HSE06 with spin-orbit coupling where it matters, at 300 K predicts that β-Sr2SiO4 [P21/c] has a density-of-states mass of the electrons in HSE06 of 0.43 mₑ.
HSE06 with spin-orbit coupling where it matters, at 300 K predicts that Ba₅Bi₃O [I4/mcm, tetragonal] (remark: without spin-orbit coupling) has a density-of-states mass of the electrons in HSE06 of 3.10 mₑ.
HSE06 with spin-orbit coupling where it matters, at 300 K gives CaAs₂O₆ [P3̄1m, trigonal] a density-of-states mass of the electrons in HSE06 of 0.47 mₑ.
HSE06 with spin-orbit coupling where it matters, at 300 K gives LuAP (lutetium orthoaluminate) a density-of-states mass of the electrons in HSE06 of 0.42 mₑ.
HSE06 with spin-orbit coupling where it matters, at 300 K predicts that ZnGa₂GeN₄ [I4̄2m, tetragonal] has a density-of-states mass of the electrons in HSE06 of 0.20 mₑ.
HSE06 with spin-orbit coupling where it matters, at 300 K predicts that ZnAl2O4 spinel [Fd-3m] has a density-of-states mass of the electrons in HSE06 of 0.37 mₑ.
HSE06 with spin-orbit coupling where it matters, at 300 K predicts that rhombohedral perovskite lanthanum aluminum oxide has a density-of-states mass of the electrons in HSE06 of 0.92 mₑ.
HSE06 with spin-orbit coupling where it matters, at 300 K predicts that Ti₃SnO₈ [Immm, orthorhombic] has a density-of-states mass of the electrons in HSE06 of 1.26 mₑ.
HSE06 with spin-orbit coupling where it matters, at 300 K gives BaLa₂O₄ [Pnma, orthorhombic] a density-of-states mass of the electrons in HSE06 of 0.83 mₑ.
HSE06 with spin-orbit coupling where it matters, at 300 K gives LuInO₃ [P6₃cm, hexagonal] a density-of-states mass of the electrons in HSE06 of 0.36 mₑ.
HSE06 with spin-orbit coupling where it matters, at 300 K predicts that Mg₄Mo₂O₉ [C2/c, monoclinic] (remark: without spin-orbit coupling) has a density-of-states mass of the electrons in HSE06 of 8.66 mₑ.
HSE06 with spin-orbit coupling where it matters, at 300 K predicts that Bi₂Te₂O₇ [C2/m, monoclinic] has a density-of-states mass of the electrons in HSE06 of 1.28 mₑ.
HSE06 with spin-orbit coupling where it matters, at 300 K predicts that TaMo2O6 [P42/mnm] (remark: without spin-orbit coupling) has a density-of-states mass of the electrons in HSE06 of 0.98 mₑ.
HSE06 with spin-orbit coupling where it matters, at 300 K predicts that Zn₂Sn₃O₈ [P6₃mc, hexagonal] has a density-of-states mass of the electrons in HSE06 of 0.27 mₑ.
HSE06 with spin-orbit coupling where it matters, at 300 K gives MgSn(AsO4)2 [C2/m] a density-of-states mass of the electrons in HSE06 of 0.40 mₑ.
HSE06 with spin-orbit coupling where it matters, at 300 K gives ZnHfN2 [P3m1] a density-of-states mass of the electrons in HSE06 of 3.47 mₑ.